According to r2SCAN+rVV10, Sr$_2$MnScSe$_5$ (#36) has a magnitude of C$_Q$(Sc) of 5.44 MHz and a highest nuclear quadrupole resonance frequency of scandium of 1.06 MHz. At the r2SCAN+U level, Zn$_2$Mn(AsO$_4$)$_2$ (#2) shows a magnitude of C$_Q$(Mn) of 106 MHz, a highest nuclear quadrupole resonance frequency of manganese of 31.0 MHz, a V$_{zz}$ at the As nucleus of -3.85 ×10²¹ V/m², a (V$_{xx}$ − V$_{yy}$)/V$_{zz}$ at the As site of 0.55, a magnitude of C$_Q$(As) of 28.9 MHz and a highest nuclear quadrupole resonance frequency of arsenic of 15.2 MHz. According to r2SCAN+rVV10, LaMnInSe$_3$ (#11) has a magnitude of C$_Q$(Mn) of 23.5 MHz, a highest nuclear quadrupole resonance frequency of manganese of 6.82 MHz, a V$_{zz}$ at the In nucleus of 5.63 ×10²¹ V/m², a (V$_{xx}$ − V$_{yy}$)/V$_{zz}$ at the In site of 0.92, a magnitude of C$_Q$(In) of 105 MHz and a highest nuclear quadrupole resonance frequency of indium of 16.2 MHz. At the r2SCAN+rVV10 level, CuPdTe4 (P2/m) shows a magnitude of C$_Q$(Pd) of 22.9 MHz and a highest nuclear quadrupole resonance frequency of palladium of 6.48 MHz. At the r²SCAN level, Mg$_4$PdGa$_2$ (#65) shows a magnitude of C$_Q$(Ga) of 12.1 MHz and a highest nuclear quadrupole resonance frequency of gallium of 6.77 MHz. According to r²SCAN, ScHf2Fe4Ge4 (Immm) has a magnitude of C$_Q$(Hf) of 886 MHz, a highest nuclear quadrupole resonance frequency of hafnium of 189 MHz, a V$_{zz}$ at the Fe nucleus of -3.90 ×10²¹ V/m² and a (V$_{xx}$ − V$_{yy}$)/V$_{zz}$ at the Fe site of 0.18. According to r2SCAN+rVV10, Ba$_2$Zn (#139) has a magnitude of C$_Q$(Zn) of 2.95 MHz and a highest nuclear quadrupole resonance frequency of zinc of 0.886 MHz. According to r²SCAN, ScZrTa$_2$C$_4$ (#139) has a magnitude of C$_Q$(Zr) of 1.37 MHz, a highest nuclear quadrupole resonance frequency of zirconium of 0.411 MHz, a V$_{zz}$ at the Ta nucleus of -10.8 ×10²¹ V/m², a (V$_{xx}$ − V$_{yy}$)/V$_{zz}$ at the Ta site of 0.00, a magnitude of C$_Q$(Ta) of 827 MHz and a highest nuclear quadrupole resonance frequency of tantalum of 177 MHz. According to r²SCAN, CuTaS$_2$ (#186) has a magnitude of C$_Q$(Ta) of 488 MHz and a highest nuclear quadrupole resonance frequency of tantalum of 105 MHz. At the r2SCAN+rVV10 level, KAg$_2$NbSe$_4$ (#40) shows a magnitude of C$_Q$(Nb) of 13.2 MHz and a highest nuclear quadrupole resonance frequency of niobium of 2.20 MHz. According to r2SCAN+rVV10, CsBa2YBr8 (P2/m) has a magnitude of C$_Q$(Ba) of 40.1 MHz, a highest nuclear quadrupole resonance frequency of barium of 20.6 MHz, a V$_{zz}$ at the Y nucleus of 4.84 ×10²¹ V/m² and a (V$_{xx}$ − V$_{yy}$)/V$_{zz}$ at the Y site of 0.45. According to r2SCAN+rVV10, Cs2Sc2PaTe6 (C2/m) has a magnitude of C$_Q$(Sc) of 1.62 MHz and a highest nuclear quadrupole resonance frequency of scandium of 0.346 MHz. At the r²SCAN level, SrGa$_2$Si$_2$ (#139) shows a magnitude of C$_Q$(Ga) of 21.4 MHz, a highest nuclear quadrupole resonance frequency of gallium of 10.7 MHz, a V$_{zz}$ at the Si nucleus of -0.25 ×10²¹ V/m² and a (V$_{xx}$ − V$_{yy}$)/V$_{zz}$ at the Si site of 0.00. At the r²SCAN level, Cu$_3$AsO$_4$ (#121) shows a magnitude of C$_Q$(O) of 7.30 MHz and a highest nuclear quadrupole resonance frequency of oxygen of 2.19 MHz. According to r2SCAN+rVV10, Ba$_2$PdBi$_6$ (#164) has a magnitude of C$_Q$(Pd) of 22.6 MHz, a highest nuclear quadrupole resonance frequency of palladium of 6.79 MHz, a V$_{zz}$ at the Bi nucleus of 37.7 ×10²¹ V/m², a (V$_{xx}$ − V$_{yy}$)/V$_{zz}$ at the Bi site of 0.60, a magnitude of C$_Q$(Bi) of 385 MHz and a highest nuclear quadrupole resonance frequency of bismuth of 62.2 MHz. According to r2SCAN+U+rVV10, Mn$_3$I$_7$Br (#156) has a magnitude of C$_Q$(Br) of 45.9 MHz and a highest nuclear quadrupole resonance frequency of bromine of 23.0 MHz.